Computed values

Formula & Space group & System & Theory & Remark & Result \\
\hline
diamond cubic Si & Fd-3m & Au on Si's site next to Ge on Si's site, net spin 2 μB at charge +1 and 3 μB at charge 0 & DD-r2SCAN & the spin is unsure; such values missed their lab check & relaxation energy (charge +1, from the geometry of charge 0) 0.08 eV; Huang Rhys factor (charge +1, from the geometry of charge 0) 4.0; effective phonon energy (charge +1, along the +1/0 configuration coordinate) 20 meV; relaxation energy (charge 0, from the geometry of charge +1) 0.09 eV; Huang Rhys factor (charge 0, from the geometry of charge +1) 4.3; effective phonon energy (charge 0, along the +1/0 configuration coordinate) 20 meV \\
4H-carborundum & - & C–P defect pair (C$_\text{Si}$–P$_\text{Si}$), Si_k–Si_k site pair, M(q = +1) = 0 μ_B, M(q = 0) = 1 μ_B & r²SCAN & one charge is never the lowest (negative U); from an extrapolated curve; such values missed their lab check & relaxation energy (charge 0, from the geometry of charge +1) 0.99 eV; Huang Rhys factor (charge 0, from the geometry of charge +1) 21 \\
theta-aluminum(III) oxide & - & Al-site Si (Si$_\text{Al}$), Al site, CN = 4 (O), d$_{avg}$ = 1.77 Å, M = 1 μB (q = 0), 0 μB (q = -1) & DD-r2SCAN & one charge is never the lowest (negative U); a lower electronic state was found; such values missed their lab check & relaxation energy (charge 0, from the geometry of charge -1) 2.07 eV; Huang Rhys factor (charge 0, from the geometry of charge -1) 28; effective phonon energy (charge 0, along the 0/-1 configuration coordinate) 69 meV; relaxation energy (charge -1, from the geometry of charge 0) 1.78 eV; Huang Rhys factor (charge -1, from the geometry of charge 0) 23; effective phonon energy (charge -1, along the 0/-1 configuration coordinate) 71 meV \\
monoclinic hafnium(IV) oxide & P2$_1$/c & Ni interstitial defect (Ni$_\text{i}$), total magnetization (μB): 1 for q = +3, 0 for q = +2 & HISS & such values missed their lab check & relaxation energy (charge +3, from the geometry of charge +2) 0.88 eV; Huang Rhys factor (charge +3, from the geometry of charge +2) 22; effective phonon energy (charge +3, along the +3/+2 configuration coordinate) 32 meV; relaxation energy (charge +2, from the geometry of charge +3) 0.97 eV; Huang Rhys factor (charge +2, from the geometry of charge +3) 23; effective phonon energy (charge +2, along the +3/+2 configuration coordinate) 35 meV \\
zinc monoxide & - & N–H defect pair (N$_\text{O}$–H$_\text{i}$), total spin moment of 1 μB in the +1 charge state and 0 μB in the 0 charge state, with a metastable structure in the 0 charge state & r²SCAN & one charge would lose its carrier to a band; from an extrapolated curve; such values missed their lab check & relaxation energy (charge +1, from the geometry of charge 0) 0.26 eV; Huang Rhys factor (charge +1, from the geometry of charge 0) 5.8 \\
alpha-quartz silicon(IV) oxide & - & Si-site Tc (Tc$_\text{Si}$), total magnetization (μB): 3 for q = 0, 4 for q = -1 & HISS & such values missed their lab check & relaxation energy (charge 0, from the geometry of charge -1) 1.73 eV; Huang Rhys factor (charge 0, from the geometry of charge -1) 73; effective phonon energy (charge 0, along the 0/-1 configuration coordinate) 20 meV; relaxation energy (charge -1, from the geometry of charge 0) 1.67 eV; Huang Rhys factor (charge -1, from the geometry of charge 0) 57; effective phonon energy (charge -1, along the 0/-1 configuration coordinate) 25 meV \\
wurtzite GaN & P63mc & Be on Ga's site next to Mg on Ga's site, net spin 1 μB at charge -1 and 0 μB at charge -2 & DD-r2SCAN & the pair isn't bound at some charges; from an extrapolated curve; such values missed their lab check & relaxation energy (charge -1, from the geometry of charge -2) 0.56 eV; Huang Rhys factor (charge -1, from the geometry of charge -2) 12 \\
cubic yttrium sesquioxide & - & O-site Cl (Cl$_\text{O}$), total magnetization (μB): 0 for q = +1, 1 for q = 0 & HSE & from an extrapolated curve; such values missed their lab check & relaxation energy (charge 0, from the geometry of charge +1) 1.19 eV; Huang Rhys factor (charge 0, from the geometry of charge +1) 31 \\
monoclinic zirconium(IV) oxide & P2$_1$/c & O-site Cl (Cl$_\text{O}$), 3-coordinate O site, mean O–Zr bond length 2.09 Å, spin-only moments 0 μB (charge +3) and 1 μB (charge +2), charge +2 in a higher-lying local minimum & HSE & it has rearranged away from the named sites; the same atoms are lower as another defect; one charge is never the lowest (negative U); from an extrapolated curve; such values missed their lab check & relaxation energy (charge +3, from the geometry of charge +2) 2.67 eV \\
HfZrO4 & Pc & N on O's site, on the O site with 2 Hf + 2 Zr neighbours at a mean 2.19 Å, net spin 0 μB at charge +5 and 1 μB at charge +4, in a metastable form at charge +5 & HSE & it has rearranged away from the named sites; one charge is never the lowest (negative U); an unsure charge correction; a lower structure may be missing; such values missed their lab check & relaxation energy (charge +5, from the geometry of charge +4) 1.21 eV; Huang Rhys factor (charge +5, from the geometry of charge +4) 34; effective phonon energy (charge +5, along the +5/+4 configuration coordinate) 30 meV; relaxation energy (charge +4, from the geometry of charge +5) 1.46 eV; Huang Rhys factor (charge +4, from the geometry of charge +5) 38; effective phonon energy (charge +4, along the +5/+4 configuration coordinate) 34 meV \\
aluminium nitride & - & Al self-interstitial (Al$_\text{i}$), total spin moment of 0 μB in the +3 charge state and 1 μB in the +2 charge state, with a metastable structure in the +2 charge state & DD-r2SCAN & one charge is never the lowest (negative U); such values missed their lab check & relaxation energy (charge +3, from the geometry of charge +2) 1.81 eV \\